Simulation summary

DFT (r2SCAN) predicts that an Al7 Ga1 O12(0001) slab in R-3 has an ionization potential of 6.68 eV.
DFT (r2SCAN) predicts that a Na1 Sb1 Se2(100) slab in Fd-3m has an ionization potential of 4.68 eV.
r2SCAN+rVV10 predicts that the (11-20) surface of In2GaAlAs4 in R3m has an ionization potential of 5.25 eV.
r2SCAN+rVV10 gives a Ba1 N3 Sc1(001) slab in Cmme an ionization potential of 2.09 eV.
DFT (r2SCAN) gives a Be1 Ca1 Cd1 F4 O4 S1(010) slab in Amm2 an ionization potential of 8.16 eV.
r2SCAN+rVV10 predicts that an As4 Be1 Ga2 Ge1(102) slab in I-42m has an ionization potential of 5.19 eV.
DFT (r2SCAN) predicts that a Ca1 Cu2 Ge1 S4(001) slab in I-42m has an ionization potential of 5.47 eV.
DFT (r2SCAN) predicts that a B2 Mg1 N2(10-14) slab in R-3m has an ionization potential of 2.30 eV.
DFT (r2SCAN) predicts that an Ag1 Na2 O6 Ta1 Zn2(11-1) slab in C2/m has an ionization potential of 4.56 eV.
DFT-LDA gives a beta-NaFeO2-type magnesium silicon nitride(100) slab an ionization potential of 5.06 eV.
DFT (r2SCAN) gives the (100) surface of Y2VO4(PO4) in I-4m2 an ionization potential of 7.45 eV.
DFT (r2SCAN) predicts that a P2 Ra2 S6(110) slab in P21/c has an ionization potential of 5.70 eV.